Calculated properties

Compound & Space group & Method & Spectral reflectance R(λ) at 450 nm [%] & Spectral reflectance R(λ) at 550 nm [%] & Spectral reflectance R(λ) at 633 nm [%] & Spectral reflectance R(λ) at 650 nm [%] \\
\hline
Lu₂AlSi₂ & Immm & r²SCAN & 50 & 50 & 52 & 52 \\
PtAu₂Zn₃ & C2/c & r²SCAN & 49 & 64 & 62 & 62 \\
Rh₂InGa & P4/mmm & r²SCAN & 46 & 46 & 48 & 49 \\
Zr₂Rh₂In₃ & C2/m & r²SCAN & 49 & 48 & 52 & 52 \\